DFT results

crystal & symmetry & theory & formation energy [eV/atom] \\
\hline
W3Rh2Pt & P4/mmm & GGA-PBEsol & -0.21 \\